Calculated properties

r²SCAN gives Ni4Nb5As4 (I4/m) a mean Bader atomic volume of niobium of 14.9 Å^3, a mean Bader atomic volume of nickel of 11.5 Å^3 and a mean Bader atomic volume of arsenic of 16.9 Å^3.
r²SCAN gives NbLiRbF6 (P-31c) a Nb atomic magnetic moment μ(Nb) of 0.49 Bohr magnetons.
r²SCAN+rVV10 gives C4H4BaO6 (P2_12_12_1) an effective mass of electrons along the crystallographic a axis of 1.9 m0, an electron mass parallel to the b-axis of 11 m0 and an electron effective mass along [001] of 12 m0.
r²SCAN gives SnSc2 (Pnma) a zz component of the Sn electric-field-gradient tensor in its principal axis system of 10.8 ×10²¹ V/m² and a quadrupole asymmetry parameter for tin of 0.55.
r²SCAN gives PdSrBa (Imma) a resistivity–mean free path product along the worst axis of 45.8 ×10⁻¹⁶ Ω m².
r²SCAN+SOC predicts that Tl2TeI2Cl4 (I4/m) has a valence-band spin splitting Δ_v of 0.00 meV, a valence-band spin-splitting constant of 0.00 eV Å, a spin-splitting energy ΔE (CB) of 0.00 meV and a spin-splitting strength α in the conduction band of 0.00 eV Å.
r²SCAN predicts that Al2MnTi5 (I4/mmm) has a mean Bader atomic volume of titanium of 12.9 Å^3, a mean Bader atomic volume of manganese of 21.1 Å^3 and a mean Bader atomic volume of aluminum of 20.3 Å^3.
r²SCAN gives Zn3Ba3Ge2 (Cmcm) a ħω_p of 1.76 eV, a Fermi velocity v_F (rms) of 2.69 ×10⁵ m/s, a ρ·λ of 46.2 ×10⁻¹⁶ Ω m², a minimum unscreened plasma frequency of 1.30 eV, a max. plasma freq. of 2.09 eV and a ρλ product along the best axis of 33.3 ×10⁻¹⁶ Ω m².
r²SCAN+U+rVV10 shifted to the HSE06 gap predicts that VAlInCl6 (P-31c) has a static refractive index n(0) of 1.85, a high-frequency dielectric constant ε_∞ of 3.42, an index of refraction at 589 nm of 1.90, a long-wavelength birefringence of 0.017, an optical anisotropy Δn (589 nm) of 0.018 and an Abbe no. of 25.
HSE gives LiSnCO7P (P2_1/m) a theoretical band gap of 5.40 eV.
r²SCAN gives HgZrAs2O8 (C2/m) an electron effective mass m* of 0.67 m0.
r²SCAN predicts that Al3AuPd2Hf3 (P-62m) has a real relative permittivity (n² − k²) at 633 nm of 0.64 and an imaginary relative permittivity (2nk) at 633 nm of 23.
r²SCAN gives GaPd4Sr2Sb3 (P-4m2) a free-carrier plasma energy without interband screening of 4.66 eV, a minimum Drude plasma frequency over polarization directions of 3.77 eV, a position of the lowest plasmon resonance of 12.45 eV, a −Re(ε)/Im(ε) at a wavelength of 633 nm of 0.65, a solar absorptivity of the opaque material of 38 % and a visible light transmittance of a 10 nm film of 49 %.
r²SCAN predicts that ordered Ba0.5Sr1.5Zn (P4mm) has a mean Bader atomic volume of barium of 39.3 Å^3, a mean Bader atomic volume of strontium of 31.9 Å^3 and a mean Bader atomic volume of zinc of 49.2 Å^3.
r²SCAN+U shifted to the HSE06 gap predicts that WLiNaCl6 (P-31c) has a static refractive index n(0) of 1.92, a high-frequency dielectric constant ε_∞ of 3.68, an index of refraction at 589 nm of 2.01, a long-wavelength birefringence of 0.021, an optical anisotropy Δn (589 nm) of 0.029 and a lowest photon energy with direct absorption coefficient α_dir ≥ 1 μm⁻¹ of 1.58 eV.
r²SCAN predicts that Ni4YbCaGe2 (P-6m2) has a resistivity–mean free path product along the worst axis of 27.8 ×10⁻¹⁶ Ω m².
r²SCAN+rVV10 gives RhSr2Si (R3m) an imaginary part of the interband dielectric function at 3 eV of 4.6 and an imaginary part of the interband dielectric function at 5 eV of 3.1.
r²SCAN+rVV10 predicts that UAg2Cs2Se4 (C2/m) has an E_above_hull of 0.0 meV/atom, an energy of cohesion of 3.93 eV/atom and a density of 6.46 g cm⁻³.
r²SCAN+rVV10 predicts that DyTlSiS4 (P2_1/m) has an average QTAIM charge of Tl of 0.71 e, an average QTAIM charge of Dy of 1.98 e, an average QTAIM charge of Si of 2.71 e and an average QTAIM charge of S of -1.35 e.
r²SCAN+U shifted to the HSE06 gap predicts that In2AlMoO6 (R3) has a n_⊥c (λ = 589 nm) of 2.21 and a refractive index n in the crystallographic c direction at λ = 589 nm of 2.14.
r²SCAN gives cryolite-type ScNa3F6 an energy spacing of the two uppermost valence bands of 0.00 eV.
r²SCAN gives CdB2F8 (C2/c) an E_above_hull of 20 meV/atom, an energy of cohesion of 4.79 eV/atom and a density of 3.42 g cm⁻³.
r²SCAN gives Pd13As2 (P-1) a mean Bader atomic volume of palladium of 15.4 Å^3 and a mean Bader atomic volume of arsenic of 13.4 Å^3.
r²SCAN gives LiBC4N4 (P-43m) a theoretical band gap of 6.87 eV.
r²SCAN predicts that ZrCdRbF7 (Cmcm) has a 2p orbital population per F atom (occupied states) of 5.6 and a VBM-referenced center of mass of the occupied F 2p partial DOS of -1.84 eV.
r²SCAN+rVV10 predicts that RbO2F2 (P-1) has a m_h* along [111] of 3.6 m0.
r²SCAN+rVV10 predicts that C14H17NO3 (P-1) has a hole effective mass at 9° from the a* axis of 2.9 m0, a hole effective mass at 6° from the b axis of 5.3 m0 and a hole mass 6° off the ab-plane normal of 11 m0.
r²SCAN predicts that Sn3NiCo2Sc3 (P-62m) has an imaginary part of the interband dielectric function at 3 eV of 17 and an imaginary part of the interband dielectric function at 5 eV of 8.9.
r²SCAN predicts that Sn2FeY2 (C2/m) has a theoretical band gap of 0.00 eV.
r²SCAN predicts that Pt12PdNi3 (P4/mmm) has a Ni–Pt nearest-neighbor distance of 2.71 Å, a nearest-neighbour spacing d(Pt–Pt) of 2.71 Å and a Pd–Pt nearest-neighbor distance of 2.74 Å.
r²SCAN predicts that ZnPt2Pd2 (Immm) has a N(E_F) of 0.96 per eV per atom.
r²SCAN+rVV10 predicts that TmNd2Rb3Te6 (C2/m) has a volume per atom of 37.8 Å³/atom.